{"formula": "(110)-oriented ordered Sc0.5In0.5N surface", "sg": "P4/mmm, No. 123", "case": "film 6.8 angstroms in thickness", "xc": "PET-OMAD-S+D3(BJ) (machine-learned potential)", "surface energy [J/m2]": 1.6}
{"formula": "(111)-oriented β-Co surface", "case": "film 14.0 angstroms in thickness", "xc": "LDA", "remark": "doubtful: it includes the strain energy of another functional's geometry", "surface energy [J/m2]": 3.0, "measured": "Co (Fm-3m): mean surface energy 1.95 J/m² (solid-vapour, near melting point)"}